Computed values

r²SCAN+D4 run on cubic silicon disulfide (SiS2) (Pa-3, #205) finished: total energy with respect to the P6322 structure = 214.5 meV atom⁻¹